crystal	symmetry	theory	theoretical minimum direct energy gap [eV]
Na2ScOsO6	C2/m	hybrid DFT (HSE06)	0.92